Computed values

formula & space group & theory & Bader partial charge averaged over Ba sites [e] & Bader partial charge averaged over Al sites [e] & Bader partial charge averaged over Si sites [e] \\
\hline
barium aluminum silicide BaAlSi & P63/mmc & r2SCAN meta-GGA & 1.16 & 1.15 & -2.30 \\